Calculated properties

Compound, Space group, System, Functional, Result
CsO3, P21/c, -, Boltzmann equation in the hybrid HSE06, "mean width of the phonons, as a share of their frequency, at 300 K by the Boltzmann equation in HSE06 75.35 %"
Tl2Li2GeTe4, Ibam, "temperature: 600, bands: hse06, carriers: electrons, doping: 19", "strained cells' levels (r2SCAN, without spin-orbit coupling)", electrons' deformation potential 1.5 eV
Er3Pd8Sb4, Fm-3m, (311) surface, r2SCAN meta-GGA, surface energy 1.2 J/m²
Ruddlesden-Popper CoLa2O4, I4/mmm, -, r2SCAN meta-GGA, formation energy -2.9 eV per atom
In4Mg4Ca3, Immm, -, r2SCAN meta-GGA, density 3.79 g/cm³; energy above competing phases 17 meV/atom; cohesive energy 2.44 eV/atom; states at Fermi level 0.49 per eV per atom
YCu4Si2, Cmmm, (131) surface, r2SCAN meta-GGA, work function 4.5 eV
wurtz-stannite Ag2HgGeS4, Pmn21, (120) surface, r2SCAN meta-GGA, surface energy 0.2 J/m²
CdCu2SiTe2S2, C2, -, perturbation theory (r2SCAN), "electronic permittivity, as AMSET was given it 8.7"
Y6CoBi2, P-62m, -, r2SCAN meta-GGA, magnetic moment 0.4 μB per atom
Ag3AsSe4, Pmn21, -, HSE06 hybrid DFT, computed least direct gap 0.96 eV; computed band gap with spin-orbit coupling 0.92 eV
Ba8Zr3Sb4O24, I4/mmm, -, G0W0 with the Bethe-Salpeter equation (from r2SCAN), computed optical gap by G0W0 and the Bethe-Salpeter equation 5.21 eV; computed binding energy of the exciton that the optical gap counts 0.38 eV
Zn4MgSe5, Cmc21, -, r2SCAN meta-GGA, computed band gap 2.2 eV